Computed values

Task: estimate the HSE06 result for tetragonal CdIr2Ge2 [I4/mmm, No. 139].
Answer: volume 17.3 Å^3/atom